Simulation summary

* orthorhombic RuCo3NiSi10 (space group No. 44): SevenNet-l3i5 (machine-learned potential) (remark: doubtful: it relaxed to a cell whose proportions differ from the given one's by over 8%) V/N 13 A^3/atom
* monoclinic PdIr3Ge4 (space group No. 6): PBE formation energy per atom -0.4 eV per atom
* tetragonal GeS2 (space group No. 122): PBE+D3(BJ) single-crystal elastic constant C33 50.26 GPa, single-crystal elastic constant C44 32.43 GPa, ν_H 0.226, longitudinal sound velocity v_l (polycrystalline) 3.790 km/s, transverse wave speed c_T in a polycrystalline solid 2.256 km/s, Debye characteristic temperature from elastic data 261.9 K [observed: GeS2 (amorphous): Debye temperature = 170 K (low-temperature limit)]
* Ba3SrCo4O12 (space group Pm), spins ferromagnetic: PBEsol V/N 13 A^3/atom
* rhombohedral MgCdCo2O4 (space group No. 160): PET-OMat-S (machine-learned potential) Hill shear modulus 31.97 GPa, Hill-averaged Young's modulus 87.48 GPa, single-crystal elastic constant C11 161.3 GPa, single-crystal elastic constant C12 88.66 GPa, single-crystal elastic constant C13 74.12 GPa, single-crystal elastic constant C33 202.4 GPa
* monoclinic Cd2Al3InSe8 (space group No. 5): PBEsol hole effective mass (harmonic mean over directions) 0.371 m_e
* tetragonal SrZnTaO4 (space group No. 107): revPBE V/N 15 A^3/atom
* orthorhombic ScGeSbTe4 (space group No. 67), biaxial ε_∥ = -0.8%, (001) plane: PBEsol calculated band gap 0.0 eV
* B20 CoSi, uniaxial [110] strain of -1.5%: PET-MAD-S 1.6 (machine-learned potential) strain energy E_s 2.350 meV per atom, axial stress under uniaxial loading (tensile positive) -4.806 GPa
* InAl5P2As4 (space group Pmm2): PET-OMat-S (machine-learned potential) formation energy per atom -0.5 eV per atom
* cubic Ag2SnCl6 (space group No. 225): SevenNet-0 (machine-learned potential) formation energy per atom -0.6 eV per atom
* hexagonal TiAl (space group No. 187): LDA V/N 16 A^3/atom